Calculated properties

orthorhombic Sr2CuO3 in Immm, Cl atom occupying an O lattice site (ClO) (next to 2 Cu), 1/15 substitution / BLYP (remark: doubtful: it includes the strain energy of another functional's geometry) / substitution energy: 2.26 eV